| crystal | symmetry | theory | shear modulus of elasticity [GPa] | E [GPa] |
|---|---|---|---|---|
| KSrMnO$_4$ | #19 | r²SCAN+U | 35 | 89 |
| InAlN2 | Pmc21 | r²SCAN+rVV10 | 85 | 218 |
| Ag$_2$ZnGeTe$_4$ | #82 | r2SCAN meta-GGA | 17 | 45 |
| Pb$_2$TeO$_5$ | #15 | r²SCAN+rVV10 | 37 | 97 |
| Sc$_5$Co | #12 | r2SCAN meta-GGA | 32 | 81 |
| ordered In$_{0.75}$Al$_{0.25}$P | #121 | r2SCAN meta-GGA | 38 | 97 |
| Ba7CuRu16O48 | Cm | r²SCAN+U | 35 | 91 |
| Pd3Tl2S2 | R-3m | r2SCAN meta-GGA | 16 | 45 |
| Ni$_2$Zn$_{11}$ | #217 | r2SCAN meta-GGA | 55 | 142 |
| Ni3IrSb8 | P2/m | r2SCAN meta-GGA | 51 | 131 |
| Na3Sn4S8 | C2/m | r²SCAN+rVV10 | 27 | 67 |
| Fe$_4$Ni$_5$ | #139 | r2SCAN meta-GGA | 85 | 224 |
| Ag$_{24}$RuSb$_7$O$_{32}$ | #1 | r2SCAN meta-GGA | 21 | 58 |
| SbAsSe$_3$ | #62 | r2SCAN meta-GGA | 12 | 31 |
| Ir$_3$Ge$_4$ | #12 | r2SCAN meta-GGA | 53 | 143 |
| Cr3B4 | Immm | r2SCAN meta-GGA | 195 | 449 |